First-principles data

Within r²SCAN, orthorhombic Cs2SmYS4 (cesium samarium yttrium sulfide) [Pmma] is found to have a formation energy with respect to competing phases of 1 meV atom⁻¹.

Li2Sr3CaY2Mg10N12 [P3m1] was studied in r²SCAN, where its formation energy with respect to competing phases equals 19 meV atom⁻¹.

tetragonal AgBiCu23As7S32 [P-42m] was studied in r²SCANh, where its formation energy with respect to competing phases equals 17 meV atom⁻¹.

Within rev-vdW-DF2, monoclinic BaH2S4 [P21] is found to have a formation energy with respect to competing phases of 44 meV atom⁻¹.

Within r²SCAN, orthorhombic CaAlCrO4 (calcium aluminum chromium oxide) [Pnma] is found to have a formation energy with respect to competing phases of 19 meV atom⁻¹.

Within r²SCAN+rVV10, monoclinic LiAl5Sb4Te2 [C2] is found to have a formation energy with respect to competing phases of 37 meV atom⁻¹.

Within r²SCAN, triclinic LiScHf4Zr15O39 [P1] is found to have a formation energy with respect to competing phases of 34 meV atom⁻¹ and a cohesive energy (E_coh) of 7.45 eV/atom.

triclinic Ba7Sr6Hg(O2)14 [P-1] was studied in r²SCAN, where its formation energy with respect to competing phases equals 46 meV atom⁻¹.

Pt4Cu2ZnAl [P4/mmm] was studied in r²SCAN, where its formation energy with respect to competing phases equals -10 meV atom⁻¹, its cohesive energy (E_coh) equals 5.05 eV/atom and its total DOS at the Fermi energy equals 0.29 per eV per atom.

Within r²SCAN+U, cubic Mg3VO4 (magnesium vanadium oxide) [Pm-3m] is found to have a formation energy with respect to competing phases of 18 meV atom⁻¹.

monoclinic Ca8Ta16O31 (calcium tantalum oxide) [Pm] was studied in r²SCAN, where its formation energy with respect to competing phases equals 62 meV atom⁻¹.

orthorhombic Nb6AgTe (niobium silver telluride) [Cmcm] was studied in r²SCAN, where its formation energy with respect to competing phases equals 72 meV atom⁻¹ and its total DOS at the Fermi energy equals 0.78 per eV per atom.

triclinic intermetallic Rh5Bi8 [P-1] was studied in r²SCAN+rVV10, where its formation energy with respect to competing phases equals 35 meV atom⁻¹ and its total DOS at the Fermi energy equals 0.52 per eV per atom.

trigonal Ag7Zr4O12 (silver zirconium oxide) [P31m] was studied in r²SCAN, where its formation energy with respect to competing phases equals 83 meV atom⁻¹ and its total DOS at the Fermi energy equals 0.34 per eV per atom.

orthorhombic ordered ZnBeSe1.5S0.5 [Pmn21] was studied in r²SCAN, where its formation energy with respect to competing phases equals 53 meV atom⁻¹ and its cohesive energy (E_coh) equals 3.55 eV/atom.

Within r²SCAN+rVV10, tetragonal LiZn3InS5 (lithium zinc indium sulfide) [I-4] is found to have a formation energy with respect to competing phases of 24 meV atom⁻¹.

Within r²SCAN, tetragonal intermetallic Hf2Zr4Ru5Pt2 [I4/mmm] is found to have a formation energy with respect to competing phases of 37 meV atom⁻¹ and a total DOS at the Fermi energy of 0.27 per eV per atom.

tetragonal ordered CsMg4Sb0.375As2.625 [P4mm] was studied in r²SCAN, where its formation energy with respect to competing phases equals 6 meV atom⁻¹.

CaRe8Ru47 [P-6m2] was studied in r²SCAN, where its formation energy with respect to competing phases equals 54 meV atom⁻¹ and its total DOS at the Fermi energy equals 0.79 per eV per atom.

Within r²SCAN+rVV10, monoclinic Li2BaBi4O12 (lithium barium bismuth oxide) [C2/m] is found to have a formation energy with respect to competing phases of 21 meV atom⁻¹.

Within r²SCAN, rhombohedral LaUS2 (lanthanum uranium sulfide) [R-3m] (remark: with spin-orbit coupling) is found to have a formation energy with respect to competing phases of 44 meV atom⁻¹.

Within r²SCAN, rhombohedral PbNdMgTaO6 [R3] (remark: with spin-orbit coupling) is found to have a formation energy with respect to competing phases of 47 meV atom⁻¹.

trigonal Hf8Zr8C12F9 [P-3m1] was studied in r²SCAN, where its formation energy with respect to competing phases equals 30 meV atom⁻¹ and its total DOS at the Fermi energy equals 0.12 per eV per atom.

triclinic Si39C41 [P1] was studied in r²SCAN, where its formation energy with respect to competing phases equals 40 meV atom⁻¹.